Calculated properties

glassy InGaZnO₄, O atom (bonded to 2 In and 1 Ga; 3.87 Å from the defect) at interstitial H (charge +1; as a hydroxyl; nearest metals Ga at 2.4 Å, Ga at 2.5 Å, In at 2.5 Å, In at 2.6 Å and Zn at 3.3 Å) / HSE06 on r²SCAN geometries (remark: such values missed their lab check; a learned potential made the glass) / ¹⁷O C_Q: -4.28 MHz
α-cristobalite SiO2(101) with 4.9 single silanols per nm², N atom (in C4H12N2Si; bonded to 2 C and Si; N-C 1.45 Å, N-Si 1.69 Å) of the adsorbed product of the step O-SiH(NMe2)2* + H → O-SiH(NMe2)(NMeCH2)* + H2 (earlier: SiH(NMe2)3 binds at O-H and loses NMe2 as HNMe2), coverage 0.61 per nm² / r²SCAN on r²SCAN+rVV10 geometries (remark: the product may have lower forms) / net Bader charge of the nitrogen atom in the ground state: -1.58 e / Q_Bader of N (final state, incl. core-hole charge): -1.34 e / number of electrons gained by the adsorbate on core-hole formation from Bader analysis, which overestimates the charge transfer: 0.09